Simulation summary

When a MgGa2V3O8(110) slab (space group C2/m, No. 12) (Ga-terminated, with 4 O beneath, from the bulk band edges) is calculated with DFT-r2SCAN, the EA is 4.2 eV. We ran DFT-r2SCAN on the (110) surface of TmPO4 (space group I41/amd) (ending in 2 O over TmP, from the bulk band edges) (remark: 4f levels left out) and found that its EA is 1.4 eV.